First-principles data

a free-standing (001) film of 6 cation layers cut from polar orthorhombic (Pca21) HfO2, polar axis c, 1×2 cell, with 3 × (F⁻ added on the positive face and O replaced by F on the negative face) per 52 Å² cell by LDA on r²SCAN+rVV10 geometries (remark: not checked against measurements; includes the effect of the field from its faces' net charge; it may have no barrier to the lower form; rough, as the bare film leaves this phase; only metastable) -> ΔE<sub>rxn</sub> per surface charge pair for bare slab + HF → modified slab + H<sub>2</sub>O -2.474 eV